* H2O(ads) on Ru(10-15) with an initial acetylacetonate coverage of 1.8 per nm², 1.69 nm² cell, acac: acetylacetonate: rev-vdW-DF2 d(O_ads–Ru_surf), shortest 2.18 angstrom, maximum O-H bond length within the adsorbate 1.03 angstrom